Simulation summary

| compound | space group | system | lab value | method | remark | work function [eV] |
|---|---|---|---|---|---|---|
| hexagonal antiperovskite NaBa3N | - | (11-20) facet, d_slab = 8.3 Å | - | r2SCAN+D3(BJ) | - | 2.6 |
| ferrous sulfide | - | point defect Li_{Fe} in a sheet, 12.5% Li substitution | - | DFT-r2SCAN | - | 4.8 |
| niobium disulphide | - | neutral point defect v_{S} in a sheet, cell size N_atoms = 36 | - | DFT-r2SCAN | - | 5.9 |
| C1 Hg1 Se1 Si1 | - | neutral point defect v_{Si} in a sheet, biaxial strain ε∥ = +1.5%, cell size 36 atoms | - | revPBE+D3(BJ) | doubtful | 4.4 |
| monoclinic Co2 Ge1 Si1 | P21 | (001) facet, d_slab = 4.5 Å | - | DFT-PBE | - | 4.6 |
| tetragonal Al2 As1 Ga1 N2 | I-4m2 | (100) facet, d_slab = 8.4 Å | - | DFT (LDA) | - | 3.9 |
| tetragonal Al2 Co1 Ni1 | P4/mmm | (110) facet, d_slab = 8.0 Å | - | DFT-PBEsol | - | 4.9 |
| tetragonal As2 Ba1 Cr2 | I4/mmm | (101) facet, d_slab = 7.6 Å | - | DFT (LDA) | not the ground state | 4.1 |
| orthorhombic disilicon carbide | C2221 | (010) facet, d_slab = 3.7 Å | - | BLYP | doubtful | 4.2 |
| rock salt gadolinium mononitride | - | (001) facet, d_slab = 14.8 Å | - | DFT-PBEsol | - | 2.8 |
| trigonal Al1 Cu2 Ni1 | P3m1 | (11-20) facet, d_slab = 8.0 Å | - | DFT-PBE | - | 4.3 |
| monoclinic Mo6 W1 | C2/m | (110) facet, d_slab = 8.7 Å | - | WC | - | 4.4 |
| Mo1 Pt2 | - | (001) thin film, ~12 Å thick, outermost Pt replaced by Ni | - | DFT-PBEsol | - | 5.1 |
| S6 Sn1 Ta1 Zr1 | - | two-dimensional crystal | - | DFT-PBE | - | 5.6 |
| cubic strontium disilicide | P4132 | (001) facet, d_slab = 6.5 Å | - | DFT-PBE | - | 3.0 |
| Se7 Te1 W4 | - | two-dimensional crystal | - | DFT-PBE | doubtful | 4.9 |
| cubic potassium metal | Im-3m | (001) facet, d_slab = 10.4 Å | K (Im-3m): work function = 2.2 eV (approximate value, photoelectric) | r2SCAN+rVV10 | - | 2.3 |
| delta′-dititanium nitride | - | (001) facet, d_slab = 6.6 Å | - | DFT-PBE | - | 3.5 |
| hexagonal Al1 Ni1 Y1 | P-62m | (10-10) facet, d_slab = 6.0 Å | - | DFT-r2SCAN | - | 2.9 |
| rock-salt SnAs | Fm-3m | (001) surface, 8.6 Å film | - | WC | - | 4.4 |
| PdAs2 | C2/c | (001) surface, 10.6 Å film | - | DFT-PBE | - | 4.7 |
| Ge1 Se4 Sn3 Te4 | - | two-dimensional crystal | - | DFT-PBEsol | doubtful | 5.0 |
| Ag2Al3 | - | (001) film, about 10 Å thick (on the ordered crystal's own axes), with In for the outermost Al | - | DFT-PBE | - | 4.1 |
| C14 Be2Cr | - | (10-10) facet, d_slab = 10.9 Å | - | vdW-DF-cx | doubtful | 4.6 |